Q: What does r2SCAN+rVV10 give for one NH3 molecule in amorphous SiBCN with 8% H (modelled as Si28B24N54C8H10) (at one cell's lowest site, centred 1.95 Å from the nearest atom of the undisturbed glass, closest contact N to B 1.61 Å, at rest) (remark: the glass is a bond-switching model; for the intact gas, which may also react with the glass)?
A: The highest harmonic frequency of the guest (host atoms fixed) is 3510 1/cm, the 2nd highest harmonic vibrational wavenumber of the guest in the rigid glass is 3270 1/cm, the harmonic vibrational frequency of the guest's 3rd highest mode with the glass atoms frozen is 3240 1/cm, the 4th highest harmonic frequency of the guest (host atoms fixed) is 1660 1/cm, the 5th highest harmonic frequency of the guest (host atoms fixed) is 1590 1/cm and the 6th highest harmonic frequency of the guest (host atoms fixed) is 1380 1/cm.

Q: What does r2SCAN+rVV10 give for one H2O molecule in SiOCN (amorphous, 11 at% H, model formula Si40O40N18C10H14) (transition-state structure in a ring of 7 Si, 2 N and 5 O atoms at the bottleneck of a single cell, with a closest contact of 1.40 Å (H–O), centered 1.33 Å from the nearest atom in the unperturbed amorphous network) (remark: the glass is a bond-switching model; for the intact gas, which may also react with the glass)?
A: The 7th highest harmonic frequency of the guest (host atoms fixed) is 610 1/cm and the 8th highest harmonic frequency of the guest (host atoms fixed) is 440 1/cm.

Task: estimate the r2SCAN+rVV10 result for one triplet O2 molecule in amorphous phase of SiO2 (at one cell's bottleneck, in a ring of 8 Si and 8 O atoms, centred 2.06 Å from the nearest atom of the undisturbed glass, closest contact O to O 2.56 Å, at the transition state) (remark: a learned potential made the glass; the search can miss sites where the gas takes an electron or reacts).
Answer: highest harmonic frequency of the guest (host atoms fixed) 1630 1/cm, 2nd highest harmonic vibrational wavenumber of the guest in the rigid glass 250 1/cm, harmonic vibrational frequency of the guest's 3rd highest mode with the glass atoms frozen 230 1/cm, 4th highest harmonic frequency of the guest (host atoms fixed) 190 1/cm and 5th highest harmonic frequency of the guest (host atoms fixed) 140 1/cm

Task: estimate the r2SCAN+rVV10 result for one CH4 molecule in a-C:H (36 at.% H, C96H54) (at one cell's bottleneck, in a ring of 17 C atoms, centred 1.57 Å from the nearest atom of the undisturbed glass, closest contact H to H 1.51 Å, at the transition state) (remark: the glass is a bond-switching model; a lower path may be missing).
Answer: highest harmonic frequency of the guest (host atoms fixed) 3390 1/cm, 2nd highest harmonic vibrational wavenumber of the guest in the rigid glass 3330 1/cm, harmonic vibrational frequency of the guest's 3rd highest mode with the glass atoms frozen 3220 1/cm, 4th highest harmonic frequency of the guest (host atoms fixed) 3070 1/cm, 5th highest harmonic frequency of the guest (host atoms fixed) 1590 1/cm and 6th highest harmonic frequency of the guest (host atoms fixed) 1580 1/cm

Task: estimate the r2SCAN+rVV10 result for one Kr atom in organosilicate glass (SiCOH) with CH2 as a quarter of its bridges (modelled as Si32C16O48H32) (at one cell's lowest site, centred 2.76 Å from the nearest atom of the undisturbed glass, closest contact Kr to H 2.89 Å, at rest) (remark: the glass is a bond-switching model).
Answer: highest harmonic frequency of the guest (host atoms fixed) 60 1/cm, 2nd highest harmonic vibrational wavenumber of the guest in the rigid glass 50 1/cm and harmonic vibrational frequency of the guest's 3rd highest mode with the glass atoms frozen 30 1/cm

Q: What does r2SCAN+rVV10 give for one Ar atom in amorphous Al2O3 (at one cell's bottleneck, centred 2.03 Å from the nearest atom of the undisturbed glass, closest contact Ar to Al 2.37 Å, at the transition state) (remark: a learned potential made the glass; bonds of the glass change; the gas only turns or shifts at the saddle)?
A: The highest harmonic frequency of the guest (host atoms fixed) is 320 1/cm and the 2nd highest harmonic vibrational wavenumber of the guest in the rigid glass is 220 1/cm.

Q: What does r2SCAN+rVV10 give for one NH3 molecule in amorphous phase of Si4O5N2 (transition-state structure in a ring of 6 Si, 1 N and 5 O atoms at the bottleneck of a single cell, with a closest contact of 1.78 Å (H–O), centered 1.67 Å from the nearest atom in the unperturbed amorphous network) (remark: a learned potential made the glass)?
A: The 7th highest harmonic frequency of the guest (host atoms fixed) is 870 1/cm, the 8th highest harmonic frequency of the guest (host atoms fixed) is 780 1/cm, the 9th highest harmonic frequency of the guest (host atoms fixed) is 500 1/cm, the 10th highest harmonic frequency of the guest (host atoms fixed) is 400 1/cm and the 11th highest harmonic frequency of the guest (host atoms fixed) is 200 1/cm.

Q: What does r2SCAN+rVV10 give for one H2O molecule in amorphous phase of Y2O3 (at rest in the lowest-energy site of one cell, centered 2.45 Å from the nearest atom of the pristine glass, shortest contact H–O 1.54 Å) (remark: a learned potential made the glass; for the intact gas, which may also react with the glass)?
A: The 7th highest harmonic frequency of the guest (host atoms fixed) is 370 1/cm, the 8th highest harmonic frequency of the guest (host atoms fixed) is 330 1/cm and the 9th highest harmonic frequency of the guest (host atoms fixed) is 190 1/cm.

Q: What does r2SCAN+rVV10 give for one Xe atom in porous organosilicate glass (SiCOH) with two methyl groups to three Si (modelled as Si27C18O45H54) (at one cell's bottleneck, centred 2.39 Å from the nearest atom of the undisturbed glass, closest contact Xe to H 3.01 Å, at the transition state) (remark: the glass is a bond-switching model; the gas only turns or shifts at the saddle; one of the path's saddles is unconfirmed, so the barrier may be too low; the top is approximate, as no saddle converged)?
A: The highest harmonic frequency of the guest (host atoms fixed) is 50 1/cm and the 2nd highest harmonic vibrational wavenumber of the guest in the rigid glass is 40 1/cm.

Task: estimate the r2SCAN+rVV10 result for one HCl molecule in hydrogenated amorphous silicon carbon nitride (SiCN:H) with 39 at.% H (model composition Si36N22C28H54) (TS, bottleneck of a single cell, ring of 13 Si + 10 C + 3 N, center 1.73 Å from nearest unperturbed host atom, min. contact H–H 1.98 Å) (remark: the glass is a bond-switching model; for the intact gas, which may also react with the glass).
Answer: highest harmonic frequency of the guest (host atoms fixed) 2810 1/cm, 2nd highest harmonic vibrational wavenumber of the guest in the rigid glass 450 1/cm, harmonic vibrational frequency of the guest's 3rd highest mode with the glass atoms frozen 310 1/cm, 4th highest harmonic frequency of the guest (host atoms fixed) 200 1/cm and 5th highest harmonic frequency of the guest (host atoms fixed) 150 1/cm

Task: estimate the r2SCAN+rVV10 result for one CH4 molecule in Si44N62H26 supercell representing amorphous SiN:H with 20 at% H (at one cell's bottleneck, in a ring of 6 Si and 6 N atoms, centred 1.58 Å from the nearest atom of the undisturbed glass, closest contact H to H 1.75 Å, at the transition state) (remark: the glass is a bond-switching model).
Answer: 13th highest harmonic frequency of the guest (host atoms fixed) 500 1/cm and 14th highest harmonic frequency of the guest (host atoms fixed) 340 1/cm

Task: estimate the r2SCAN+rVV10 result for one H2 molecule in amorphous SiO2 with one OH group to six Si (modelled as Si36O75H6) (at one cell's bottleneck, in a ring of 9 Si and 9 O atoms, centred 1.98 Å from the nearest atom of the undisturbed glass, closest contact H to H 2.04 Å, at the transition state) (remark: the glass is a bond-switching model).
Answer: highest harmonic frequency of the guest (host atoms fixed) 4470 1/cm, 2nd highest harmonic vibrational wavenumber of the guest in the rigid glass 740 1/cm, harmonic vibrational frequency of the guest's 3rd highest mode with the glass atoms frozen 580 1/cm, 4th highest harmonic frequency of the guest (host atoms fixed) 420 1/cm and 5th highest harmonic frequency of the guest (host atoms fixed) 340 1/cm

Task: estimate the r2SCAN+rVV10 result for one N2 molecule in hydrogenated amorphous silicon carbon nitride (SiCN:H) with 21 at.% H (model composition Si46N32C26H28) (at rest in the lowest-energy site of one cell, centered 2.36 Å from the nearest atom of the pristine glass, shortest contact N–H 2.20 Å) (remark: the glass is a bond-switching model; for the intact gas, which may also react with the glass).
Answer: highest harmonic frequency of the guest (host atoms fixed) 2490 1/cm, 2nd highest harmonic vibrational wavenumber of the guest in the rigid glass 150 1/cm, harmonic vibrational frequency of the guest's 3rd highest mode with the glass atoms frozen 120 1/cm, 4th highest harmonic frequency of the guest (host atoms fixed) 90 1/cm, 5th highest harmonic frequency of the guest (host atoms fixed) 70 1/cm and 6th highest harmonic frequency of the guest (host atoms fixed) 60 1/cm

Task: estimate the r2SCAN+rVV10 result for one Kr atom in FSG (SiOF) with 7 at.% F (modeled as Si36F8O68) (saddle point at a single cell's diffusion bottleneck, in an Si11O11 ring, centered 2.11 Å from the closest atom of the guest-free glass, closest contact d(Kr–O) = 2.88 Å) (remark: the glass is a bond-switching model).
Answer: highest harmonic frequency of the guest (host atoms fixed) 150 1/cm and 2nd highest harmonic vibrational wavenumber of the guest in the rigid glass 80 1/cm

Task: estimate the r2SCAN+rVV10 result for one Kr atom in amorphous sp² network of BN (at the barrier top in a single cell's bottleneck, within a ring of 8 B and 8 N, centred 2.02 Å from the nearest atom of the undeformed glass, tightest contact 2.48 Å between Kr and B) (remark: the glass is a bond-switching model).
Answer: highest harmonic frequency of the guest (host atoms fixed) 240 1/cm and 2nd highest harmonic vibrational wavenumber of the guest in the rigid glass 100 1/cm

Q: What does r2SCAN+rVV10 give for one Xe atom in amorphous Si-O-C network in which 9% of the atoms are C and none are H (model stoichiometry Si42C10O64) (at rest in the lowest-energy site of one cell, centered 3.56 Å from the nearest atom of the pristine glass, shortest contact Xe–O 3.57 Å) (remark: the glass is a bond-switching model)?
A: The highest harmonic frequency of the guest (host atoms fixed) is 40 1/cm, the 2nd highest harmonic vibrational wavenumber of the guest in the rigid glass is 30 1/cm and the harmonic vibrational frequency of the guest's 3rd highest mode with the glass atoms frozen is 20 1/cm.

Q: What does r2SCAN+rVV10 give for one NH3 molecule in organosilicate glass (SiCOH) with CH3/Si = 1/3 (Si30C10O55H30 model) (TS geometry at one supercell's bottleneck, centred 1.25 Å from the nearest atom of the empty host, with a closest H–O contact of 2.10 Å) (remark: the glass is a bond-switching model; a lower path may be missing)?
A: The 7th highest harmonic frequency of the guest (host atoms fixed) is 480 1/cm, the 8th highest harmonic frequency of the guest (host atoms fixed) is 330 1/cm, the 9th highest harmonic frequency of the guest (host atoms fixed) is 240 1/cm, the 10th highest harmonic frequency of the guest (host atoms fixed) is 190 1/cm and the 11th highest harmonic frequency of the guest (host atoms fixed) is 130 1/cm.

Q: What does r2SCAN+rVV10 give for one H2O molecule in amorphous phase of Al3O3N (at rest in the lowest-energy site of one cell, centered 2.27 Å from the nearest atom of the pristine glass, shortest contact H–O 1.58 Å) (remark: a learned potential made the glass; for the intact gas, which may also react with the glass)?
A: The 7th highest harmonic frequency of the guest (host atoms fixed) is 360 1/cm, the 8th highest harmonic frequency of the guest (host atoms fixed) is 310 1/cm and the 9th highest harmonic frequency of the guest (host atoms fixed) is 250 1/cm.

Task: estimate the r2SCAN+rVV10 result for one Ar atom in B- and P-doped silica glass with B:P:Si = 3:2:14 (simulated as Si28B6P4O75) (at rest in the lowest-energy site of one cell, centered 3.1 Å from the nearest atom of the pristine glass, shortest contact Ar–O 3.19 Å) (remark: the glass is a bond-switching model).
Answer: highest harmonic frequency of the guest (host atoms fixed) 100 1/cm, 2nd highest harmonic vibrational wavenumber of the guest in the rigid glass 60 1/cm and harmonic vibrational frequency of the guest's 3rd highest mode with the glass atoms frozen 50 1/cm

Task: estimate the r2SCAN+rVV10 result for one Kr atom in amorphous phase of Si3N4 (at rest in the lowest-energy site of one cell, centered 2.68 Å from the nearest atom of the pristine glass, shortest contact Kr–Si 2.77 Å) (remark: a learned potential made the glass).
Answer: highest harmonic frequency of the guest (host atoms fixed) 190 1/cm, 2nd highest harmonic vibrational wavenumber of the guest in the rigid glass 160 1/cm and harmonic vibrational frequency of the guest's 3rd highest mode with the glass atoms frozen 90 1/cm

Task: estimate the r2SCAN+rVV10 result for one He atom in organosilicate glass (SiCOH) with CH3/Si = 1 (Si22C22O33H66 model) (at rest in the lowest-energy site of one cell, centered 2.59 Å from the nearest atom of the pristine glass, shortest contact He–H 2.67 Å) (remark: the glass is a bond-switching model).
Answer: highest harmonic frequency of the guest (host atoms fixed) 110 1/cm, 2nd highest harmonic vibrational wavenumber of the guest in the rigid glass 90 1/cm and harmonic vibrational frequency of the guest's 3rd highest mode with the glass atoms frozen 60 1/cm

Q: What does r2SCAN+rVV10 give for one NO molecule in a-SiC:H with 42 at.% H (modeled as Si40C44H60) (TS geometry at one supercell's bottleneck, centred 1.58 Å from the nearest atom of the empty host, with a closest N–H contact of 1.41 Å) (remark: the glass is a bond-switching model; the search can miss sites where the gas takes an electron or reacts; for the intact gas, which may also react with the glass; what the saddle joins is unconfirmed; the gas is partly an ion, which semilocal DFT favours; the top is approximate, as no saddle converged)?
A: The highest harmonic frequency of the guest (host atoms fixed) is 1680 1/cm, the 2nd highest harmonic vibrational wavenumber of the guest in the rigid glass is 470 1/cm, the harmonic vibrational frequency of the guest's 3rd highest mode with the glass atoms frozen is 230 1/cm, the 4th highest harmonic frequency of the guest (host atoms fixed) is 190 1/cm and the 5th highest harmonic frequency of the guest (host atoms fixed) is 160 1/cm.

Task: estimate the r2SCAN+rVV10 result for one H2 molecule in amorphous phase of Ta2O5 (at rest in the lowest-energy site of one cell, centered 2.5 Å from the nearest atom of the pristine glass, shortest contact H–O 2.18 Å) (remark: a learned potential made the glass).
Answer: highest harmonic frequency of the guest (host atoms fixed) 4300 1/cm, 2nd highest harmonic vibrational wavenumber of the guest in the rigid glass 510 1/cm, harmonic vibrational frequency of the guest's 3rd highest mode with the glass atoms frozen 460 1/cm, 4th highest harmonic frequency of the guest (host atoms fixed) 370 1/cm, 5th highest harmonic frequency of the guest (host atoms fixed) 330 1/cm and 6th highest harmonic frequency of the guest (host atoms fixed) 230 1/cm

Q: What does r2SCAN+rVV10 give for one Ne atom in P-doped amorphous SiO2 (PSG) with eight Si atoms for every P atom (simulation cell Si32P4O74) (transition-state structure in a ring of 5 Si, 1 P and 6 O atoms at the bottleneck of a single cell, with a closest contact of 2.40 Å (Ne–O), centered 2.13 Å from the nearest atom in the unperturbed amorphous network) (remark: the glass is a bond-switching model)?
A: The highest harmonic frequency of the guest (host atoms fixed) is 290 1/cm and the 2nd highest harmonic vibrational wavenumber of the guest in the rigid glass is 220 1/cm.